Computed values

Hf₂Pt₂InSb (I4̄2d) | r2SCAN (remark: doubtful) | m_e*: 0.75 m_0
Fe₂CoGaC (P2/m), point defect N_C, on 1 of 6 sublattice sites | r2SCAN+rVV10 | electronic density of states near the Fermi level (within about 0.4 eV): 0.559 states/eV per atom | spin polarization near the Fermi level: -45.39 % | net spin magnetization integrated over the cell: 32.41 μB | maximum site-projected spin moment: 2.230 μB
Sc₃In₂AlN₆ (P3̄m1), point defect Al_Sc⁰ (site 1 of 2), vs. pure elements, 36 atoms/cell | PBEsol | formation energy E_f: 1.95 eV
V₂MoB₆ (P6/mmm) | AM05 | electronic density of states near the Fermi level (within about 0.4 eV): 0.435 states/eV per atom
HfSn₂SiO₈ (Immm), point defect Liᵢ⁰, vs. pure elements, 24 atoms/cell | r2SCAN | formation energy E_f: 3.14 eV
ordered ScIn₀.₈Ga₀.₂ (P4/mmm), point defect Sc_Ga⁰, 40-site supercell | BEEF-vdW | electronic density of states near the Fermi level (within about 0.4 eV): 0.938 states/eV per atom
MgRuAs (101̄0) surface (P6̄2m), 11.6 Å thick | rMS-RPBEl | electron work function: 4.06 eV
Zr5GaSn2 (I4/mcm), (101) surface, 12.2 Å film | HSE06 | electron work function: 3.55 eV
Hf₅NbIn₂ (C2/m) | r2SCAN | electronic density of states near the Fermi level (within about 0.4 eV): 0.817 states/eV per atom
SrAs₂S₄ (P1) | EV93 | calculated maximum gap around the Fermi energy: 1.721 eV | calculated electronic gap between occupied and empty levels: 1.721 eV
MgFe6Ge4, (0001) film, about 13 Å thick (on the ordered crystal's own axes) | vdW-DF-C09 | magnetic moment per atom: 0.92 μ_B/atom
Hf6ZrC3N4 (C2/m), neutral C vacancy (site 1 of 2), 42-atom cell, from the pure elements | PET-OMAD-S (machine-learned potential) | formation energy E_f: 1.95 eV